Simulation summary

## amorphous In-Ga oxide (In:Ga = 1:1), O atom (bonded to 1 In and 2 Ga; 3.78 Å from the defect) at interstitial H (charge -1; as H on metal; nearest metals In at 1.8 Å, In at 2.1 Å, Ga at 2.7 Å, In at 3.2 Å and Ga at 3.4 Å)
HSE06 on r2SCAN geometries results
remark: such values missed their lab check; a learned potential made the glass; usually not the lowest form at this charge; includes a lasting rearrangement of the glass
quadrupole coupling C_Q of ¹⁷O: 5.65 MHz

## amorphous gallium-zinc oxide (5:1 Ga:Zn), O atom (bonded to 2 Ga and 1 Zn at 1.81 to 2.27 Å), non-defective cell, melt-quench realization 7
LAK on r2SCAN geometries results
remark: such values missed their lab check; a learned potential made the glass; the sign means little, as η is near 1
quadrupole coupling C_Q of ¹⁷O: -4.40 MHz

## amorphous In<sub>2</sub>O<sub>3</sub> (a-In<sub>2</sub>O<sub>3</sub>), O atom (bonded to 4 In; 3.01 Å from the defect) at an O vacancy with one H 3.3 Å away (charge -1; as H on metal; the missing O was bonded to 3 In; the metals nearest to the vacant site are In at 1.4 Å, In at 1.9 Å, In at 2.3 Å, In at 3.1 Å and In at 3.8 Å)
HSE06 on r2SCAN geometries results
remark: such values missed their lab check; a learned potential made the glass; metals trap two of the electrons, and in HSE06 such forms are almost never as stable as charge +1
quadrupole coupling C_Q of ¹⁷O: -1.16 MHz

## amorphous indium-zinc oxide (2:1 In:Zn), O atom (bonded to 3 In; to 3 In and 1 Zn without the defect; 1.87 Å from the defect) at an O vacancy (charge +2; the missing O was bonded to 3 In; nearest metals In at 2.1 Å, In at 2.5 Å, In at 2.8 Å, Zn at 3.0 Å and Zn at 3.3 Å)
r²SCAN results
remark: such values missed their lab check; a learned potential made the glass; includes a lasting rearrangement of the glass; the sign means little, as η is near 1
quadrupole coupling C_Q of ¹⁷O: -3.39 MHz
field-gradient asymmetry η: 0.96

## amorphous indium-zinc oxide (1:2 In:Zn), O atom (bonded to 3 In and 1 Zn; 3.16 Å from the defect) at an O vacancy holding two H (charge 0; as two H on metals; the missing O was bonded to 2 In and 2 Zn; nearest metals In at 2.1 Å, Zn at 2.2 Å, Zn at 2.4 Å, In at 2.8 Å and Zn at 3.0 Å)
r²SCAN results
remark: such values missed their lab check; a learned potential made the glass; includes a lasting rearrangement of the glass; the sign means little, as η is near 1
quadrupole coupling C_Q of ¹⁷O: 2.18 MHz
field-gradient asymmetry η: 0.91

## amorphous In-Ga oxide (In:Ga = 2:1), O atom (bonded to 3 In; 3.65 Å from the defect) at an O vacancy (charge +2; the missing O was bonded to 2 In and 1 Ga; nearest metals Ga at 2.0 Å, In at 2.0 Å, In at 2.5 Å, In at 3.4 Å and In at 3.4 Å)
LAK on r2SCAN geometries results
remark: such values missed their lab check; a learned potential made the glass
quadrupole coupling C_Q of ¹⁷O: 5.15 MHz

## amorphous indium-zinc oxide (5:1 In:Zn), O atom (bonded to 4 In at 2.14 to 2.29 Å), non-defective cell, melt-quench realization 3
r2SCAN with semicore states results
remark: such values missed their lab check; a learned potential made the glass
quadrupole coupling C_Q of ¹⁷O: 1.62 MHz

## amorphous In-Ga oxide (In:Ga = 1:5), O atom (bonded to 3 Ga; 3.70 Å from the defect) (the lower in coupling of 2 such) at an O vacancy holding one H (charge -1; as H on metal; the missing O was bonded to 4 Ga; nearest metals Ga at 1.4 Å, Ga at 1.8 Å, Ga at 2.3 Å, Ga at 2.5 Å and Ga at 3.3 Å)
HSE06 on r2SCAN geometries results
remark: such values missed their lab check; a learned potential made the glass; it may ionize in a larger cell; metals trap two of the electrons, and in HSE06 such forms are almost never as stable as charge +1
quadrupole coupling C_Q of ¹⁷O: 3.36 MHz

## amorphous 5:1:6 indium-gallium-zinc oxide, O atom (bonded to 4 In; to 3 In without the defect; 3.47 Å from the defect) at an O vacancy with one H 3.7 Å away (charge -1; as H on metal; the missing O was bonded to 2 In and 2 Zn; the metals nearest to the vacant site are Zn at 1.8 Å, In at 2.0 Å, Zn at 2.3 Å, In at 2.7 Å and In at 3.4 Å)
r²SCAN results
remark: such values missed their lab check; a learned potential made the glass; it may ionize in a larger cell; metals trap two of the electrons, and in HSE06 such forms are almost never as stable as charge +1
quadrupole coupling C_Q of ¹⁷O: 2.72 MHz
field-gradient asymmetry η: 0.79

## amorphous 3:2:1 indium-gallium-zinc oxide, O atom (bonded to 3 In; 3.48 Å from the defect) at an O vacancy with one H 2.4 Å away (charge -1; as H on metal; the missing O was bonded to 1 In, 1 Ga and 2 Zn; the metals nearest to the vacant site are In at 1.7 Å, In at 1.9 Å, Ga at 2.5 Å, In at 2.5 Å and In at 3.4 Å)
HSE06 on r2SCAN geometries results
remark: such values missed their lab check; a learned potential made the glass; it may ionize in a larger cell; metals trap two of the electrons, and in HSE06 such forms are almost never as stable as charge +1
quadrupole coupling C_Q of ¹⁷O: 4.20 MHz

## amorphous Ga<sub>2</sub>O<sub>3</sub> (a-Ga<sub>2</sub>O<sub>3</sub>), O atom (bonded to 3 Ga; 3.99 Å from the defect) at an O vacancy holding one H (charge -1; as H on metal; the missing O was bonded to 3 Ga; nearest metals Ga at 1.6 Å, Ga at 1.9 Å, Ga at 2.1 Å, Ga at 3.2 Å and Ga at 3.4 Å)
r²SCAN results
remark: such values missed their lab check; a learned potential made the glass; metals trap two of the electrons
quadrupole coupling C_Q of ¹⁷O: 4.33 MHz
field-gradient asymmetry η: 0.27

## amorphous In-Ga-Zn oxide (In:Ga:Zn = 2:1:2), O atom (bonded to 2 In and 2 Zn; 3.07 Å from the defect) at an O vacancy (charge +2; the missing O was bonded to 3 In and 1 Zn; nearest metals Zn at 2.0 Å, In at 2.2 Å, In at 2.6 Å, Zn at 2.8 Å and In at 3.2 Å)
LAK on r2SCAN geometries results
remark: such values missed their lab check; a learned potential made the glass
quadrupole coupling C_Q of ¹⁷O: 1.96 MHz